Task: estimate the N12 result for aluminum incorporated on the zinc sublattice (AlZn) (site 4 of 5) in ordered ZnS0.625Se0.375 (Pmm2) (1 in 16) (remark: doubtful: it includes the strain energy of another functional's geometry).
Answer: substitution energy E_sub 1.5 eV

Q: What does rVV10 give for a (100)-oriented surface of U2Ir2Sn (P4/mbm) (11.4 Å film)?
A: The magnetization M is 0.7 μ_B/atom.

Task: estimate the HSE06 result for a neutral vacant iridium site (VIr) (site 1 of 4) in W2Ir9Pt (P4/mmm) (48-atom cell, from the pure elements) (remark: doubtful: it includes the strain energy of another functional's geometry).
Answer: formation energy E_f 2.5 eV

Q: What does LDA give for the (100) surface of MgZrRh (P4/nmm) (6.5 Å film)?
A: The mean density of states in a window of roughly ±0.2 eV centred on E_F is 0.676 states/eV per atom.

Q: What does PBEsol+DMFT give for a (001)-oriented surface of RhNi4Cu4 (I4/mmm) (5.3 Å film)?
A: The largest screened d-shell local moment in the paramagnetic phase is 0.663 μ_B, the maximum short-time (τ = 0) d-shell moment is 1.182 μ_B and the quasiparticle mass renormalisation is 2.809.

Q: What does PBEsol give for a (010)-oriented surface of baddeleyite-type ScOF (10.2 Å film)?
A: The VBM depth below vacuum is 3.8 eV.

Task: estimate the MACE-MPA-0 (machine-learned potential) result for Pt3Ni5 (Cmmm).
Answer: bulk modulus K 217 GPa

Task: estimate the PET-MAD-S 1.6 (machine-learned potential) result for a neutral vacant zirconium site (VZr) (site 3 of 5) in Zr4InN (P2/m) (24-atom cell, from the pure elements).
Answer: formation energy E_f 1.8 eV

Task: estimate the PBEsol result for lead incorporated on the tin sublattice (PbSn) in La3Sn4Bi (I4/mcm) (1 in 16).
Answer: substitution energy E_sub 0.3 eV

Q: What does optB88-vdW give for a (100)-oriented surface of LaAu2GaSn (P4/nmm) (9.1 Å film)?
A: The mean density of states in a window of roughly ±0.2 eV centred on E_F is 0.651 states/eV per atom.

Q: What does PBEsol give for a (100)-oriented surface of SrCaCr2O8 (I-4m2) (11.1 Å film)?
A: The surface energy is 0.3 J/m2.

Task: estimate the r2SCAN result for Ag5SnSe6 (C2/m).
Answer: closest atom–atom distance 2.608 Å